| Crystal | System | Theory | Remark | Result |
|---|---|---|---|---|
| Mo self-diffusion along the Σ5 (001) twist grain boundary in bcc Mo | - | RPBE | the same calculation in r2SCAN missed its lab check | diffusion activation energy along [310], including any defect formation 1.81 eV; diffusion activation energy along [-130], including any defect formation 1.81 eV; change in diffusion activation energy from bulk to boundary (direction of lowest activation energy) -2.14 eV |
| m-HfO2 | F on the O site paired with F on the O site (F_O–F_O), charge -1, spin 1/2, on the O site with 3 Hf at a mean 2.08 Å and the O site with 3 Hf at a mean 2.08 Å, about C1 symmetry, nucleus: Hf with 7 O at 2.07 to 2.24 Å, 3.34 Å from the atom with the most spin | DD-PBE0 on HSE06 geometries | hardly checked against measurements for such a metal; the orbital term is left out, and may be large; the isotropic part lacks core polarization | A_iso(¹⁷⁷Hf) 15.8 MHz; axial part (A∥ − A_iso)/2 of the ¹⁷⁷Hf hyperfine tensor 1.67 MHz |